Within TASK, V_O near the a-HfO2/a-In3GaZn2O8 interface (d = 4.3 Å from interface 2 into a-HfO2, local coordination 3 × Hf) (remark: one site in one model; one charge is only metastable; a lower structure may be missing; the same calculation in HSE06 missed its lab check) is found to have an ε(+2/0) − E_VBM, a-In3GaZn2O8 of 3.83 eV.

V_O near the a-Al2O3/a-In3GaZn2O8 interface (d = 1.2 Å from interface 1 into a-Al2O3, local coordination 3 × Al) was studied in TASK (remark: one site in one model; one charge is only metastable; the same calculation in HSE06 missed its lab check), where its ε(+1/0) − E_VBM, a-In3GaZn2O8 equals 2.23 eV.